According to RPBE + defect scattering theory, Pd2Al3 [P-3m1] (remark: not checked against measurements) has a Δρ<sub>0</sub>/Δc for excess Pd incorporated as interstitial Pd, c in at.%, c → 0 of 10.5 micro-ohm cm and a ρ<sub>0</sub> per at.% excess Al (dilute limit, Al_Pd antisites) of 7.31 micro-ohm cm.